Computed values

When ZrRu₂Ge (Fm-3m, No. 225) is calculated with r2SCAN, the density is 9.965 g/cm³, the mean distance to the nearest neighbour is 2.706 Å, the lattice constant a is 6.248 Å and the mean distance from the Zr site to its 8 nearest neighbours is 2.706 Å.

When BaSr₂Mg (P4mm, No. 99) is calculated with r2SCAN, the density is 2.830 g/cm³, the mean distance to the nearest neighbour is 3.835 Å, the lattice constant a is 4.327 Å, the lattice constant c is 10.56 Å and the mean distance from the Mg site to its 8 nearest neighbours is 3.701 Å.

When MoPt3 (R-3m) is calculated with r2SCAN, the density is 18.50 g/cm³, the mean distance to the nearest neighbour is 2.739 Å, the lattice constant a is 2.771 Å, the lattice constant c is 27.58 Å and the mean distance from the Pt site to its 12 nearest neighbours is 2.798 Å.

When MgIn₃O (Pm-3m, No. 221) is calculated with PBEsol, the density is 5.839 g/cm³, the mean distance to the nearest neighbour is 2.590 Å, the lattice constant a is 4.783 Å and the mean distance from the In site to its 2 nearest neighbours is 2.392 Å.

We ran r2SCAN on Cd₄ZnHgSe₆ (Cm, No. 8) and found that its density is 5.908 g/cm³, its mean distance to the nearest neighbour is 2.587 Å, its lattice constant a is 22.28 Å, its lattice constant b is 4.279 Å, its lattice constant c is 7.434 Å and its β of the conventional cell is 109.4 °.

When GaAlTe₃ (R32, No. 155) is calculated with r2SCAN, the density is 5.794 g/cm³, the mean distance to the nearest neighbour is 2.773 Å, the lattice constant a is 7.052 Å, the lattice constant c is 19.14 Å and the mean distance from the Te site to its 4 nearest neighbours is 2.823 Å.

When GaAl₃N₃As (R3m, No. 160) is calculated with r2SCAN, the density is 4.250 g/cm³, the mean distance to the nearest neighbour is 1.969 Å, the lattice constant a is 3.280 Å, the lattice constant c is 33.66 Å and the mean distance from the N site to its 4 nearest neighbours is 1.963 Å.

When Li₅PSe (P4/mmm, No. 123) is calculated with r2SCAN, the density is 2.263 g/cm³, the mean distance to the nearest neighbour is 2.568 Å, the lattice constant a is 4.155 Å, the lattice constant c is 6.148 Å and the mean distance from the Se site to its 8 nearest neighbours is 2.545 Å.